Computed values

When a two-dimensional structure of MoZrSe2Te2 is calculated with PBE (remark: doubtful), the E_vac − EF is 5.03 eV.
We ran PBEsol on a two-dimensional structure of HfZrTi2Se8 and found that its E_vac − EF is 5.32 eV.
When a two-dimensional structure of WSnSe4 is calculated with r²SCAN, the E_vac − EF is 5.24 eV.
We ran PBE+rVV10L on a two-dimensional structure of ZrSe2 (fixed VSe2 cell) and found that its E_vac − EF is 5.07 eV.